Calculated properties

AuCuAl₂ (space group P2₁/m) | LDA (remark: doubtful: it includes the strain energy of another functional's geometry) | ΔE_f: -0.26 eV per atom
Ge3SnSi2N8 (space group Pm) | rev-vdW-DF2 | ΔE_f: -0.27 eV per atom
In4GaP2As3 (space group Imm2) | LAK (remark: doubtful: it includes the strain energy of another functional's geometry) | ΔE_f: -0.44 eV per atom
ErTaO₄ (space group I4̄m2) | SevenNet-l3i5 (machine-learned potential) | ΔE_f: -3.23 eV per atom
Tl₂CO (space group P3m1) | MACE-MPA-0 (machine-learned potential) | ΔE_f: 0.43 eV per atom
Li₄Mg₂SiGeO₈ (space group Pm) | PBEsol | ΔE_f: -2.43 eV per atom
ordered Sc₀.₅In₀.₅N (space group Pmmn) | MACE-MPA-0+D3(BJ) (machine-learned potential) | ΔE_f: -0.98 eV per atom
Ge4STeSe2, sheet | LDA (remark: doubtful: it includes the strain energy of another functional's geometry) | ΔE_f: -0.10 eV per atom